Calculated properties

Compound  Space group  Case  experimental value  Method  Remark  Electron effective mass [m_e]
KSbF4  C2  -  -  HSE  -  1.44
Al2Ca2Te5  P-3m1  -  -  MN15-L  -  0.36
S2SeTe3Zn6  P1  -  -  r²SCAN  -  0.14
Cd6S2Se5Zn  R3m  -  -  GGA-PBEsol  -  0.07
Sn3Ge3Cl16  P1  +3% uniaxial strain along [100]  -  rVV10  doubtful  2.89
Cu2O2Sr  I41/amd  +2.25% uniaxial strain along [110]  -  GGA-PBEsol  -  0.33
S2Se2SnZr  P-4  +2.4% biaxial strain in the (110) plane  -  r²SCAN  -  0.63
MgCN2 (magnesium cyanamide)  R-3m  -1.5% biaxial strain in the (11-20) plane, other dimensions held  -  GGA-PBEsol  doubtful  0.96
KSbF6 (potassium hexafluoroantimonate)  Fm-3m  -  -  r²SCAN+SOC  -  1.07
SiC  P3m1  +2% biaxial strain in the (11-20) plane  unstrained SiC (alpha, wurtzite, P63mc): electron mass 0.6 m_e (300 K)  HSE  -  0.35
C2H3N (MeCN)  Cmc21  at 3 GPa  -  mBEEF  -  1.07
TiSiO4 (titanium orthosilicate)  Cmmm  -  -  GGA-PBEsol  -  0.82
La2Y3LuO9  P3m1  -  -  GGA-PBEsol  -  1.02
C8H7BrO2  P-1  at 2 GPa  -  rVV10  doubtful: the cell isn't fully relaxed  5.72
Hg2InLiS2Se2  P-4  -1% biaxial strain in the (001) plane  -  mBEEF  -  0.16
INaO6Pt  P312  -  -  TM  doubtful  0.79
CoCsS2  R3m  on the lattice of CsIrS2  -  GGA-PBEsol  -  0.59
ilmenite-type nickel(II) titanate  -  at 12 GPa  -  GGA-PBEsol  doubtful  1.92
C10H10O4S2  P-1  at 2 GPa  -  r²SCAN+D3(BJ)  -  1.43
ordered AlAs0.5Sb0.5  Aem2  -  -  GGA-PBEsol  -  0.29
γ-selenium dioxide  Pmc21  -  -  r²SCAN+D3(BJ)  -  0.88
GeMgO4Zn  Cm  -  -  AM05  -  0.28
RTP (O5PRbTi)  -  at 2.5 GPa  -  HSE  doubtful  2.00
O5SnW  C2  +3% uniaxial strain along [010]  -  GGA-PBEsol  -  1.28